r2SCAN ΔSCF on r2SCAN+rVV10 geometries gives a C atom (in C2H3Cl2HfO2; bonded to 2 O and C) of the adsorbed product of the step O-HfCl3* + AcOH → O-HfCl2(OAc)* + HCl (earlier: HfCl4 binds at O-H and loses Cl as HCl) on OH-terminated α-cristobalite SiO2(101) bearing 4.9 single Si–OH groups per square nanometer (coverage 0.61 per nm²) (remark: not checked against measurements; the product may have lower forms; less sure, as electrons probably drifted into a level that the hole pulls down) a C 1s core-electron binding energy shift (ΔCEBE) relative to C bound to 2 O and C in an isolated AcOH molecule of -0.27 eV and a C 1s BE shift due to final-state effects (ref. C bound to 2 O and C in AcOH vapour) of -1.36 eV. PBEsol ΔSCF on r2SCAN+rVV10 geometries predicts that a C atom (bonded to 3 H and N; one of 4 alike) of intact adsorbed Mo(NtBu)2(NMe2)2 on OH-terminated m-HfO2(-111) (terminal OH: 2.3 nm⁻², bridging OH: 2.3 nm⁻²) (coverage 0.57 per nm²) (remark: not checked against measurements) has a C 1s CLS relative to C bonded to 3 H and one N in free bis(tert-butylimido)bis(dimethylamido)molybdenum of -0.90 eV.